First-principles data

crystal; space group; method; theoretical density [g/cm3]; average nearest-neighbor distance [Å]; lattice constant a [Å]; b lattice parameter [Å]; lattice parameter c [Å]; average first-shell bond length around the Li site [Å]
Li2Al; Immm; r²SCAN; 1.428; 2.734; 3.003; 3.116; 10.16; 2.875